First-principles data

1. SnGe5Si (space group P2221): DFT-r2SCAN volume 24 Å³/atom
2. CrIr2Ag (space group P4/mmm): DFT-r2SCAN volume 15 Å³/atom
3. Ag2TiNbS4 (space group Pc): r²SCAN+rVV10 volume 19 Å³/atom
4. Ho2Fe2Ge2N (space group C2/m): DFT-r2SCAN volume 16 Å³/atom
5. RuVO5 (space group P21/c): r²SCAN+rVV10 volume 10 Å³/atom
6. BaNi(SeO3)2 (space group R-3): r²SCAN+U volume 15 Å³/atom
7. NiScRhO5 (space group Cc): r²SCAN+U volume 11 Å³/atom
8. CdGa2SnSb4 (space group I-4): r²SCAN+rVV10 volume 31 Å³/atom
9. Ti5MoAl2 (space group I4/mmm): DFT-r2SCAN volume 16 Å³/atom
10. AuAlSi2 (space group P4/nmm): DFT-r2SCAN volume 17 Å³/atom
11. Ca2OSe (space group R-3m): DFT-r2SCAN volume 19 Å³/atom
12. Mg2HfAs (space group P2/m): r²SCAN+rVV10 volume 21 Å³/atom